Computed values

Formula & System & Theory & Remark & Result \\
\hline
amorphous GaZnO_x (Ga/Zn = 5/1) & O atom (bonded to 2 Ga and 1 Zn; 3.27 Å from the defect) at interstitial H (charge +1; as a hydroxyl; nearest metals Ga at 2.4 Å, Ga at 2.5 Å, Ga at 2.5 Å, Zn at 3.0 Å and Ga at 3.1 Å) & r2SCAN & such values missed their lab check; a learned potential made the glass & quadrupole coupling C_Q of ¹⁷O -4.52 MHz; field-gradient asymmetry η 0.83 \\
amorphous In-Ga oxide (In:Ga = 1:2) & O atom (bonded to 3 Ga at 1.84 to 2.01 Å), defect-free, quenched sample 4 & r2SCAN & such values missed their lab check; a learned potential made the glass & quadrupole coupling C_Q of ¹⁷O 5.27 MHz; field-gradient asymmetry η 0.71 \\
In$_2$O$_3$ (amorphous) & O atom (bonded to 4 In; 3.07 Å from the defect) at an O vacancy (charge 0; the missing O was bonded to 4 In; nearest metals In at 2.0 Å, In at 2.1 Å, In at 2.3 Å, In at 2.8 Å and In at 3.4 Å) & LAK on r2SCAN geometries & such values missed their lab check; a learned potential made the glass; the structure isn't a minimum in HSE06; it may ionize in a larger cell & quadrupole coupling C_Q of ¹⁷O 1.74 MHz \\
amorphous mixed oxide of indium, gallium and zinc in the atomic proportions 2:1:3 & O atom (bonded to 1 In, 1 Ga and 1 Zn at 1.83 to 2.14 Å), defect-free quenched configuration #4 & HSE06 on r2SCAN geometries & such values missed their lab check; a learned potential made the glass; the sign means little, as η is near 1 & quadrupole coupling C_Q of ¹⁷O 4.15 MHz \\
amorphous InGaO_x (In/Ga = 1/1) & O atom (bonded to 2 In and 2 Ga; 2.86 Å from the defect) at an O vacancy (charge 0; the missing O was bonded to 3 In and 1 Ga; nearest metals In at 1.7 Å, In at 2.0 Å, In at 2.4 Å, Ga at 2.4 Å and Ga at 3.4 Å) & r2SCAN & such values missed their lab check; a learned potential made the glass & quadrupole coupling C_Q of ¹⁷O -2.12 MHz; field-gradient asymmetry η 0.86 \\
amorphous InZnO_x (In/Zn = 1/3) & O atom (bonded to 2 In and 2 Zn; 2.92 Å from the defect) at an O vacancy with one H 3.2 Å away (charge -1; as H on metal; the missing O was bonded to 4 Zn; the metals nearest to the vacant site are Zn at 1.5 Å, Zn at 1.6 Å, Zn at 2.0 Å, Zn at 2.7 Å and Zn at 3.2 Å) & r2SCAN & such values missed their lab check; a learned potential made the glass; it may ionize in a larger cell; metals trap two of the electrons, and in HSE06 such forms are almost never as stable as charge +1 & quadrupole coupling C_Q of ¹⁷O 2.98 MHz; field-gradient asymmetry η 0.14 \\
amorphous InGaO_x (In/Ga = 3/1) & O atom (bonded to 2 In and 1 Ga; 3.91 Å from the defect) at interstitial H (charge +1; as a hydroxyl; nearest metals In at 2.4 Å, In at 2.6 Å, In at 2.6 Å, In at 2.8 Å and In at 2.9 Å) & r2SCAN & such values missed their lab check; a learned potential made the glass & quadrupole coupling C_Q of ¹⁷O 5.56 MHz; field-gradient asymmetry η 0.48 \\
amorphous mixed oxide of indium, gallium and zinc in the atomic proportions 1:1:2 & O atom (bonded to 1 In, 1 Ga and 1 Zn at 1.85 to 2.10 Å) (the lower in coupling of 2 such), defect-free quenched configuration #7 & r2SCAN & such values missed their lab check; a learned potential made the glass & quadrupole coupling C_Q of ¹⁷O 5.27 MHz; field-gradient asymmetry η 0.70 \\
amorphous InZnO_x (In/Zn = 2/1) & O atom (bonded to 2 In and 2 Zn at 2.00 to 2.19 Å), defect-free quenched configuration #4 & HSE06 on r2SCAN geometries & such values missed their lab check; a learned potential made the glass; the sign means little, as η is near 1 & quadrupole coupling C_Q of ¹⁷O -2.49 MHz \\
amorphous Ga-Zn oxide (Ga:Zn = 1:1) & O atom (bonded to 2 Ga and 1 Zn; 3.81 Å from the defect) at interstitial H (charge -1; as a hydroxyl; nearest metals Zn at 2.4 Å, Zn at 2.5 Å, Ga at 2.6 Å, Ga at 2.7 Å and Zn at 2.7 Å) & LAK on r2SCAN geometries & such values missed their lab check; a learned potential made the glass; metals trap two of the electrons; includes a lasting rearrangement of the glass & quadrupole coupling C_Q of ¹⁷O 4.95 MHz \\
amorphous InGaZnO4 (cooled at 270 K/ps) & O atom (bonded to 2 Ga and 1 Zn; 2.63 Å from the defect) at an O vacancy with one H 4.6 Å away (charge +1; as H on metal; the missing O was bonded to 1 In and 3 Zn; the metals nearest to the vacant site are Zn at 1.9 Å, Zn at 2.3 Å, In at 2.6 Å, Zn at 2.9 Å and Ga at 3.2 Å) & HSE06 on r2SCAN geometries & such values missed their lab check; a learned potential made the glass; includes a lasting rearrangement of the glass & quadrupole coupling C_Q of ¹⁷O 6.10 MHz \\
amorphous mixed oxide of indium, gallium and zinc in the atomic proportions 2:2:1 & O atom (bonded to 1 In and 2 Ga; 2.81 Å from the defect) at interstitial H (charge -1; as a hydroxyl; nearest metals In at 2.6 Å, Ga at 2.7 Å, In at 2.8 Å, Ga at 2.8 Å and In at 2.8 Å) & HSE06 on r2SCAN geometries & such values missed their lab check; a learned potential made the glass; metals trap two of the electrons, and in HSE06 such forms are almost never as stable as charge +1; includes a lasting rearrangement of the glass & quadrupole coupling C_Q of ¹⁷O 5.44 MHz \\